Calculated properties

titanium substituting for aluminum at the coincidence interface of NiAl(110) with body-centered cubic tantalum (110), 1 solute per 0.70 nm², 2:3 surface unit cell match, twist angle 0°, Ta strain 0.1% and 0.1% / RPBE (remark: not checked against measurements; an idealized interface, with no sites tried inside the Ta) / E_seg at the most stable segregation site, relative to a substitutional site in bulk NiAl (negative if bound) -0.10 eV
a-SiBCN (8 at.% H, Si28B24N54C8H10 supercell), reaction Si-C + CH3OH → Si-OCH3 + H-C of one molecule with one Si-C bond, one typical bond, r = 1.81 Å, θ(Si–C–X) = 81°/104°/132°, nearest neighbors of attacked Si: 2 N and 2 C, of leaving C: 2 B and 2 Si / r2SCAN+rVV10 (remark: the glass is a bond-switching model; other bonds change too; this glass's gap and easiest reactions may be those of defects; rough, as the saddle's unstable mode wasn't resolved; the attacked bond doesn't fully break) / zero-point vibrational energy (ZPVE) correction to the saddle-point energy relative to the free molecule and the gas-free glass -0.03 eV